fct CoPt (110) surface, 7.6 Å slab
functional: DFT-PBE
net magnetic moment μ: 1.20 μ_B/atom

MnAu2 intermetallic (I4/mmm), (001) surface, 4.3 Å slab
functional: DFT-PBEsol
net magnetic moment μ: 1.49 μ_B/atom

W2MoSi6, (001) film, about 10 Å thick ({100} on the underlying tetragonal axes), with Hf for the outermost W
functional: DFT-PBEsol
net magnetic moment μ: 0.00 μ_B/atom

wolframite NiWO4 (001) surface, 7.4 Å slab
functional: DFT-PBE
net magnetic moment μ: 0.33 μ_B/atom

MnFeNi2 intermetallic (I-4m2), (100) surface, 5.2 Å slab
functional: DFT-PBEsol
remark: not the ground state
net magnetic moment μ: 1.93 μ_B/atom

FeBiI (Pmn21), (100) surface, 7.5 Å film
functional: DFT-PBEsol
net magnetic moment μ: 0.55 μ_B/atom

Be3Mn (Pm-3m), (111) surface, 9.3 Å film
functional: DFT-PBEsol
net magnetic moment μ: 0.06 μ_B/atom

Fe2B (iron boride) (I4/mcm), (101) surface, 4.8 Å slab
functional: DFT (LDA)
net magnetic moment μ: 1.43 μ_B/atom

TiNiTaCo6Al3 (Pmm2)
functional: DFT (LDA)
net magnetic moment μ: 0.25 μ_B/atom

NiAs-type CrSb (P63/mmc)
functional: DFT-PBEsol
net magnetic moment μ: 1.44 μ_B/atom

Fe3Si (Fm-3m), (110) surface, 4.0 Å film
functional: DFT-PBE
net magnetic moment μ: 1.70 μ_B/atom

Co (Fm-3m), (001) surface, 12.2 Å film
functional: DFT-PBEsol
net magnetic moment μ: 1.67 μ_B/atom